Computed values

- clean α-Al<sub>2</sub>O<sub>3</sub>(0001) slab, surface Al atom (bonded to 3 O, and to Cl of the adsorbate; 0.5 Å above the adsorbate-free surface's top heavy atom) beside the adsorbed product of the step BCl3 → BCl2* + Cl*, adsorbate coverage of 0.73 per nm²: r2SCAN+rVV10 (remark: the product may have lower forms) shortest bond length Al-O 1.75 Å, longest bond length Al-O 1.78 Å, bond length Al-Cl (to the adsorbate) 2.15 Å